First-principles data

Crystal  Case  Method  Remark  min. E_seg, E(most stable segregation site) − E(most stable site in bulk W) [eV]
Mg at the Σ5 symmetric tilt GB in bcc W with boundary plane (210) and tilt axis [001]  1.11 solutes per nm² of boundary  PBEsol  the same calculation in r2SCAN missed its lab check  -0.73